Simulation summary

NiAs-type platinum monobismuthide, cell and coordinates from the r²SCAN meta-GGA by PBEsol + Boltzmann transport with a constant mean free path (remark: not checked against measurements) → three-axis average of the transverse orbital MR at a field-mean free path product of 100 T nm 1.2 %, three-axis average of the transverse orbital MR at a field-mean free path product of 1000 T nm 27 %, orbital magnetoresistance with field parallel to current (average of three axes, B times mean free path = 100 T nm) 0.55 %, orbital magnetoresistance with field parallel to current (average of three axes, B times mean free path = 1000 T nm) 12 %
gaseous Si(NCO)4, name: tetrakis(isocyanato)silane by B2GP-PLYP-D3(BJ)//ωB97X-D3(BJ) (remark: not checked against measurements) → VIE 11.27 eV, first adiabatic ionization energy 10.89 eV, EA (adiabatic) 0.46 eV, vertical detachment energy (VDE) of the anion 2.40 eV
overall reaction Ru(PF₃)₅(g) + 10 NH₃(g) → Ru(s) + 5 N₂(g) + 5 PH₃(g) + 15 HF(g) by ωB97M(2) with measured sublimation enthalpies (remark: the same calculation in ωB97M-V missed its lab check) → reaction enthalpy ΔH at T = 298 K 15.01 eV
CaTiO₃ (perovskite, 8 f.u. cell, 4 La in place of Ca, 4 Al in place of Ti), one quasirandom arrangement, vanishing stress tensor, sp. gr. P1, pseudocubic directions labeled so that a ≤ b ≤ c by r2SCAN+rVV10 (remark: this method missed its lab check; the perovskite cell's tilts and polarity may come from its cation order) → soft-mode wavenumber along a 153 1/cm, frequency of the b-polarised soft phonon 210 1/cm, soft TO mode frequency for E ∥ c 139 1/cm, soft-mode fraction of the ionic dielectric constant along a 0.16, b-axis soft-mode contribution normalized to the b-axis ionic dielectric constant 0.11, soft-mode dielectric strength normalised to the sum over all polar phonons (E ∥ c) 0.16
neutral In atom interacting with a neutral Te atom in vacuum, lowest electronic state found, relative to the separated-atom limit by scalar-relativistic ωB97M-V (remark: not checked against measurements) → interaction energy at a separation of 2.4 Å -2.207 eV
zinc-blende SiC (3C, F-43m) with 3.7% Ga substitution on the Si sublattice (1.8×10²¹ dopants/cm³), neutral dopants on a regular lattice, r2SCAN cell of the dopant-free crystal, SOC off by LAK on r2SCAN geometries (remark: the same calculation in HSE06 missed its lab check) → theoretical shift in band-gap energy when the undoped host is given as many holes, balanced by a uniform negative background charge 0.049 eV, optical effective mass m*_opt of the dopant-free host with as many holes and a uniform neutralizing background 0.718 m_e, unscreened free-carrier plasma energy of the dopant-free host under p-type jellium doping to the same carrier concentration 1.85 eV
a-InGaZnO₄ with 6.9 OH/nm², reaction O-H* + O-AlEt2* → (O)2AlEt* + C2H6 (later ligand exchange; following O-H* + AlEt3 → O-AlEt2* + C2H6; the grafted Al is bonded to one O and one OH of the surface), A = 1.16 nm² per surface cell by r2SCAN+rVV10 (remark: one patch of a glass that a learned potential made; other bonds change too; the saddle covers only part of the step) → transition-state interatomic distance of the H–C bond made in the reaction 1.33 angstrom, transition-state interatomic distance of the O–H bond broken in the reaction 1.34 angstrom, transition-state interatomic distance of the Al–C bond broken in the reaction 2.14 angstrom, lower limit of the transition-state imaginary frequency 1033 1/cm
a-In-Zn-O (cation ratio In:Zn = 1:2), Zn atom (bonded to 4 O; 3.24 Å from the defect) at interstitial H (charge -1; as H on metal; nearest metals In at 1.9 Å, In at 1.9 Å, In at 3.1 Å, Zn at 3.1 Å and Zn at 3.2 Å) by LAK on r2SCAN geometries (remark: such values missed their lab check; a learned potential made the glass; usually not the lowest form at this charge) → ⁶⁷Zn quadrupolar coupling constant C_Q -19.2 MHz
uncovered W(110) vs. NH₂/NH-terminated amorphous Si₃N₄ (4.3 and 4.3 per nm² respectively), initial uptake of tris(dimethylamino)silane after the inhibitor aniline (100 Pa; a full layer wherever it stays), precursor partial pressure 10 Pa by transition-state theory on r2SCAN+rVV10 (no better than guessing on published processes) (remark: this method missed its lab check on sticking probabilities; first steps on ideal surfaces, not a film's selectivity; one patch of a glass that a learned potential made; the reference surface relaxed to a lower form; the slab has a lower form; this approach missed its lab check on selectivity; uptake on W(110) is rough) → log10 of the uptake rate ratio of W(110) to Si₃N₄ at 150 °C 9.3, log10 of the uptake rate ratio of W(110) to Si₃N₄ at 250 °C 7.2, log10 of the uptake rate ratio of W(110) to Si₃N₄ at 350 °C 5.9
O2 on Se's site in free-standing monolayer 2H-WSe2 by HSE06 hybrid DFT (remark: such values missed their lab check) → (-/0) defect level above the top of the valence band 2.23 eV, (-/0) defect level below the bottom of the conduction band -0.16 eV, ε(0/-1) vs. vacuum -3.24 eV
gaseous Ta(NEtMe)3, name: tris(ethylmethylamido)tantalum by ωB97M-V//ωB97X-D3(BJ) (remark: not checked against measurements) → VIE 5.06 eV, first adiabatic ionization energy 4.83 eV
Cr(NH₃)(OH)(H₂O)₄²⁺ (aq), octahedrally coordinated, quartet spin state by B3LYP-D4/C-PCM with no outer waters → d(O–H) of the most positively charged hydrogen 0.973 angstrom, vibrational zero-point energy 401.2 kJ mol⁻¹, ligancy of Cr 6
SnMe4 adsorbed on bare Cu(111), adsorbed without dissociation, 1.14/nm² by rev-vdW-DF2 (remark: the same calculation in r2SCAN+rVV10 missed its lab check) → electronic adsorption energy ΔE_ads, exothermic negative -0.40 eV
Ca-Zr co-doped h-BN-like AlN (16.7% Ca, 16.7% Zr of cation sites), constrained to be planar, cell and ions relaxed to zero stress, single Al₃₂Ca₈Zr₈N₄₈ SQS cell by HSE06 on r2SCAN+rVV10 geometries (remark: this method missed its lab check) → theoretical electronic band gap (counting any defect levels) 1.73 eV
CoSi₂(001)/Pca2_1-Hf₀.₅Zr₀.₅O₂(001)/CoSi₂(001) junction in short circuit with Co termination of both electrodes, 8 cation planes thick, ordered alloy, fluorite-type CoSi2 strained to fit the film, abrupt single-domain model, polarization counted from cubic fluorite, polarized from bottom to top, with one O moved from the film's outermost layer into the electrode at the bottom interface, one per 53 Å², neutral cell, planes counted from the interface that the polarization points away from by r2SCAN+rVV10 (remark: not checked against measurements; the electrode is strained by up to 5.1%) → electronic density of states D(EF) in cation layer 1 0.063 per eV per cation, electronic density of states D(EF) in cation layer 2 0.0044 per eV per cation, electronic density of states D(EF) in cation layer 3 0.00047 per eV per cation, electronic density of states D(EF) in cation layer 4 3.1e-05 per eV per cation, electronic density of states D(EF) in cation layer 5 3.9e-05 per eV per cation, electronic density of states D(EF) in cation layer 6 0.00053 per eV per cation
reaction Hf(Cp)* → Hf(cyclo[CCHCHCHCH])* + H* on Si-terminated HfSi(210) (axes b < c < a) by harmonic transition-state theory on r2SCAN+rVV10//rev-vdW-DF2 (remark: the same calculation in rev-vdW-DF2 missed its lab check on barriers) → log₁₀ of the forward rate constant kf (s⁻¹) at 200 °C 3.3, log₁₀ of the forward rate constant kf (s⁻¹) at 300 °C 4.9, log₁₀ of the forward rate constant kf (s⁻¹) at 400 °C 6.1, base-10 logarithm of the per-site reverse rate constant in s⁻¹ at 300 °C and unit coverages 7.4
neutral Na atom interacting with a neutral Pd atom in vacuum, lowest-lying state found, unrestricted orbitals by scalar-relativistic r2SCAN → ⟨S²⟩(R = 0.5 Å) 0.76, ⟨S²⟩(R = 0.6 Å) 1.87, ⟨S²⟩(R = 0.7 Å) 1.00, ⟨S²⟩(R = 0.8 Å) 0.77, ⟨S²⟩(R = 0.9 Å) 0.76, ⟨S²⟩(R = 1 Å) 0.76
reaction Mo((CH3)3CN)(N(CH3)2)* → Mo((CH3)3CN)* + N(CH3)2* on Si-terminated Mo3Si(110) by harmonic transition-state theory on rev-vdW-DF2 (remark: this method missed its lab check on barriers) → log₁₀ of the forward rate constant kf (s⁻¹) at 200 °C 2.3, log₁₀ of the forward rate constant kf (s⁻¹) at 300 °C 4.1, log₁₀ of the forward rate constant kf (s⁻¹) at 400 °C 5.4, base-10 logarithm of the per-site reverse rate constant in s⁻¹ at 300 °C and unit coverages 7.1
a-In-Zn-O (cation ratio In:Zn = 1:3), O atom (bonded to 1 In and 3 Zn at 1.93 to 2.26 Å), melt-quench model no. 3, without defects by r2SCAN meta-GGA (remark: such values missed their lab check; a learned potential made the glass) → nuclear quadrupole coupling constant C_Q of ¹⁷O -2.21 MHz, EFG tensor asymmetry 0.16
amorphous In-Ga oxide (In:Ga = 1:2), In atom (with a share of the trapped electrons; neighbours O at 2.04, 2.11, 2.18 and 2.35 Å; nearest metal In at 2.94 Å; 2.14 Å from the defect) at an O vacancy (charge 0; the missing O was bonded to 4 In; nearest metals In at 1.9 Å, In at 2.1 Å, In at 2.2 Å, Ga at 3.3 Å and In at 3.6 Å) by LAK ΔSCF on r2SCAN geometries (remark: not checked against measurements; a learned potential made the glass) → In 3d core-level binding energy shift relative to the In average in the defect-free film -0.32 eV
amorphous In-Ga-Zn oxide (In:Ga:Zn = 2:2:1), In atom (with a share of the trapped electrons; neighbours O at 2.15, 2.19, 2.20 and 2.20 Å; nearest metal Ga at 2.57 Å; 2.91 Å from the defect) at interstitial H (charge -1; as a hydroxyl; nearest metals Ga at 2.3 Å, In at 2.7 Å, Ga at 2.9 Å, In at 2.9 Å and Ga at 2.9 Å) by LAK ΔSCF on r2SCAN geometries (remark: not checked against measurements; a learned potential made the glass; metals trap two of the electrons, and in HSE06 such forms are almost never as stable as charge +1; without the cell's charged background, about 0.2 eV higher per unit of positive charge) → In 3d core-level binding energy shift relative to the In average in the defect-free film -0.36 eV
amorphous In-Ga-Zn oxide (In:Ga:Zn = 1:1:2), O atom (bonded to 2 Ga and 1 Zn; 3.13 Å from the defect) at interstitial H (charge +1; as a hydroxyl; nearest metals Ga at 2.4 Å, Zn at 2.6 Å, Zn at 2.8 Å, Ga at 2.8 Å and In at 3.0 Å) by r2SCAN meta-GGA (remark: such values missed their lab check; a learned potential made the glass) → nuclear quadrupole coupling constant C_Q of ¹⁷O -4.18 MHz, EFG tensor asymmetry 0.44
electron-induced loss of a singly charged hydrogen cation from gas-phase WHF₂ leaving neutral WF₂ and 2 free electrons by ωB97M-V//ωB97X-D3(BJ) (remark: not checked against measurements; a ground state's spin is unsure) → minimum energy thermochemically required for the reaction at 0 K 15.86 eV
monolayer h-BN, etch step F2(g) → F (near the surface, with no covalent bond to it) + F (on 1 B) (F2 breaking its F-F bond), 1.35 nm² cell by HSE06-D3(BJ)//r2SCAN+rVV10 (remark: not checked against measurements; a structure isn't fully relaxed; its electronic state is in doubt) → ΔE_rxn from isolated reactants to product 0.22 eV
antiparallel PtS₂ bilayer undergoing an interlayer translation from the AbC AcB to the AbC BaC registry, out-of-plane pressure of 4 GPa, stacking labeled bottom to top, anions in uppercase by rev-vdW-DF2 (remark: not checked against measurements) → in-plane lattice parameter a constrained to the monolayer value 3.547 angstrom, change in the potential step ΔV = V(vacuum above) − V(vacuum below) -313.3 mV, out-of-plane 2D switchable polarisation (magnitude of ΔPz/2) 1.387 pC/m, second-order 2D elastic constant C11 of a single sheet 86.3 N/m, second-order 2D elastic constant C12 of a single sheet 23.8 N/m
gas-phase abstraction Ru(cymene)(tmm) + OH → Ru(cyclo[C(CH(CH3)2)CHCHC(CH2)CHCH])(tmm) + H2O, cymene: p-cymene, tmm: trimethylenemethane by transition-state theory with Eckart tunneling on r2SCAN-D4//ωB97X-D3(BJ) (remark: not checked against measurements; overstated, as the saddle lies below the reactants) → log10 of the high-pressure-limit rate constant (cm³ molecule⁻¹ s⁻¹) at 100 °C -9.3, log10 of the high-pressure-limit rate constant (cm³ molecule⁻¹ s⁻¹) at 200 °C -9.2, log10 of the high-pressure-limit rate constant (cm³ molecule⁻¹ s⁻¹) at 300 °C -9.2, log10 of the high-pressure-limit rate constant (cm³ molecule⁻¹ s⁻¹) at 400 °C -9.3
(Ga, Cl) co-doped anatase TiO₂ (2 Ga_Ti + 2 Cl_O in 8 f.u.), most stable of the configurations tested, unstressed, P21 space group, axes in the ideal anatase setting with a ≤ b by DFT-LDA (remark: not checked against measurements; the anatase cell is probably only metastable) → a-axis lattice constant 3.766 angstrom, lattice parameter b 3.766 angstrom, cell parameter along the c axis 10.439 angstrom, formula-unit volume 36.91 Å3, maximum deviation of the cell angles from 90° 2.9 degrees
alpha-quartz silicon(IV) oxide, nitrogen replacing oxygen (N_O), charge -1, C1 symmetry, local vibrational mode: the only one, an asymmetric Si-N-Si stretch by r2SCAN meta-GGA (remark: its lab check passed, but had no case like this) → harmonic frequency ω 1318 1/cm, harmonic LVM frequency (defect nitrogen as ¹⁵N instead of ¹⁴N) 1286 1/cm
N at the Cu(111)/TaN(0001) coincidence interface with Ta-terminated WC-type TaN, substitutional solute on the Cu sublattice at 0.2 Å from the interfacial plane, 0.66 nm² per solute, 4:3 supercell matching, rotation 30°, in-plane strain in TaN of -0.6% and -0.6% by r2SCAN meta-GGA (remark: not checked against measurements; an idealized interface, with no sites tried inside the TaN) → solute segregation energy, referenced to an interstitial site in bulk Cu (negative values favour segregation) -1.20 eV
gas-phase dissociative ionization e⁻ + Ga(vinyl)2 → Ga(vinyl) + C2H3⁺ + 2 e⁻ by PBE0-D3(BJ)//ωB97X-D3(BJ) (remark: not checked against measurements) → minimum energy thermochemically required for the reaction at 0 K 10.48 eV
NbC (columbium carbide) (Fm3̄m) by RPBE on r2SCAN geometries → formation enthalpy (against diamond) -0.61 eV/atom
oxygen vacancy (V_O) in amorphous indium gallium zinc oxide with In:Ga:Zn = 3:1:2, Fermi energy at EC, chemical potential set by ½O₂ by DD-PBE0 (remark: a learned potential made the glass; not checked against measurements; some of its traps are shallow in r2SCAN, and may ionise in a larger cell) → σ(E_f) over sites, q = 0 0.39 eV